Calculated properties

Within SevenNet-0 (machine-learned potential), TiIrO4 [I41md] is found to have an energy of formation of -1.88 eV/atom.
HfZrAs2S2 [Imm2] was studied in DFT-r2SCAN, where its energy of formation equals -1.40 eV/atom.
Within SG4, Ga4As2PBi [P-42m] is found to have an energy of formation of -0.13 eV/atom.
Within RPA@r²SCAN, VMoB2 [Pmc2_1] is found to have an energy of formation of -0.68 eV/atom.
Mg2Cu3Ga [P6_3/mmc] was studied in PET-OMat-S (machine-learned potential), where its energy of formation equals -0.23 eV/atom.
Within DFT-HSE06, TiMoSi [P-62m] (remark: doubtful: it includes the strain energy of another functional's geometry) is found to have an energy of formation of -0.64 eV/atom.
Sc8AlIn3Se4 [R-3m] was studied in DFT-PBEsol, where its energy of formation equals -1.02 eV/atom.
Within MACE-MPA-0 (machine-learned potential), cesium uranate [I4/mmm] is found to have an energy of formation of -2.79 eV/atom. In experiments on Cs2UO4 (I4/mmm), the formation enthalpy is -1928 kJ/mol (298.15 K).
Within DFT-HSE06, CaZrP2O8 [C2/m] is found to have an energy of formation of -3.00 eV/atom.
Within DFT-PBEsol, ZrNiSi2 [Cmcm] is found to have an energy of formation of -0.84 eV/atom.
Hf5Zr2N7 [I4/mmm] was studied in vdW-DF2, where its energy of formation equals -1.68 eV/atom.
Within DFT (LDA), Au7In3 [P-3c1] (remark: doubtful: it includes the strain energy of another functional's geometry) is found to have an energy of formation of -0.14 eV/atom.
Within DFT-PBEsol, TaPt2Ni [Pmmn] is found to have an energy of formation of -0.69 eV/atom.
Pd8AgZn2 [Immm] was studied in DFT-HSE06 (remark: doubtful: it includes the strain energy of another functional's geometry), where its energy of formation equals -0.29 eV/atom.
Within SevenNet-0 (machine-learned potential), Y2Cr2CSi2 [C2/m] is found to have an energy of formation of -0.59 eV/atom.
Pt2Au [I4/mmm] was studied in DFT-r2SCAN, where its energy of formation equals 0.05 eV/atom.
MoSi2-type OsAl2 was studied in DFT-HSE06 (remark: doubtful: it includes the strain energy of another functional's geometry), where its energy of formation equals -0.74 eV/atom.
TaNb3Ru4 [I4/mmm] was studied in optB88-vdW (remark: doubtful: it includes the strain energy of another functional's geometry), where its energy of formation equals -0.23 eV/atom.
NbNi2Te2Se [P2_1/m] was studied in r²SCAN+D3(BJ), where its energy of formation equals -0.47 eV/atom.
PdBiTe [P213] was studied in DFT-PBEsol, where its energy of formation equals -0.36 eV/atom.
Within DFT-PBEsol, MgPd2 [Pnma] is found to have an energy of formation of -0.57 eV/atom.
Within DFT (LDA), Cu7Zn2 [P-62m] (remark: doubtful: it includes the strain energy of another functional's geometry) is found to have an energy of formation of -0.01 eV/atom.
Zr3Ta3SiGe2 [P-6] was studied in DFT-HSE06, where its energy of formation equals -0.66 eV/atom.
Within DFT-HSE06, Ru2Sn3Pb [Fmm2] is found to have an energy of formation of -0.09 eV/atom.
Hf5CuZn4 [P4/mmm] was studied in DFT (LDA) (remark: doubtful: it includes the strain energy of another functional's geometry), where its energy of formation equals -0.14 eV/atom.
Within DFT-PBEsol, Ti2WGa2 [P4/mbm] is found to have an energy of formation of -0.32 eV/atom.
Y3Ni2Si2 [Immm] was studied in DFT-r2SCAN, where its energy of formation equals -0.74 eV/atom.
Within DFT-PBEsol, Mg3FeO4 [Pm-3m] is found to have an energy of formation of -2.31 eV/atom.
WMo2S4Te2 [Cm] was studied in SOGGA (remark: doubtful: it includes the strain energy of another functional's geometry), where its energy of formation equals -0.72 eV/atom.
Pb2Sn2MgCdSe6 [C2] was studied in mBEEF (remark: doubtful: it includes the strain energy of another functional's geometry), where its energy of formation equals -0.56 eV/atom.
CsHg2TlTeSe3 [P1] was studied in DFT-r2SCAN, where its energy of formation equals -0.51 eV/atom.
Rb2Na2MgCd3Bi4 [Fmm2] was studied in DFT (LDA) (remark: doubtful: it includes the strain energy of another functional's geometry), where its energy of formation equals -0.32 eV/atom.